First-principles data

RbKCdO2 (I4mm) by r2SCAN meta-GGA → mean atomic volume 23 Å³/atom
strontium zirconium selenide (SrZrSe3) (Pnma), uniaxial strain ε = -0.5% along [001] by r2SCAN meta-GGA → mean atomic volume 26 Å³/atom
AgCuHgGeSe4 (Ama2), -2.4% uniaxial strain along [100] by DFT (PBEsol) → mean atomic volume 24 Å³/atom
AgAu7CuSn2 (Cm), -1.5% uniaxial strain along [100] by HSE06 hybrid DFT → mean atomic volume 19 Å³/atom
C6H6IP (P2_1/m), under an applied pressure of 2 GPa by HSE06+D3 → mean atomic volume 12 Å³/atom
Pd3In2Sn3 (R-3m), at 5 GPa by r2SCAN meta-GGA → mean atomic volume 19 Å³/atom
SrCoCuGa2 (P4/mmm) by DFT-LDA → mean atomic volume 18 Å³/atom
TaW2SiMo2 (I4/mmm) by DFT-LDA → mean atomic volume 15 Å³/atom
FeRh3Al2 (P4/mmm) by DFT-LDA → mean atomic volume 13 Å³/atom
BeCd3S4 (P-43m) by DFT-LDA → mean atomic volume 21 Å³/atom
Ag3Cu5 (P2/m), +1.5% biaxial strain parallel to (001) by EAM (force field) → mean atomic volume 14 Å³/atom
CaIr2Sn7 (I4/mmm) by MACE-MPA-0 (machine-learned potential) → mean atomic volume 24 Å³/atom
AuAlBrI3 (P1) by optB88-vdW → mean atomic volume 38 Å³/atom
In5GaTe8 (I-4), uniaxial strain ε = -1.5% along [001] by DFT (PBEsol) → mean atomic volume 32 Å³/atom
Al6Te2Se3S (P3m1), +2% biaxial strain parallel to (0001) by PET-OMAD-S+D3(BJ) (machine-learned potential) → mean atomic volume 25 Å³/atom
TiNiSi2 (Pmn2_1) by DFT (PBEsol) → mean atomic volume 13 Å³/atom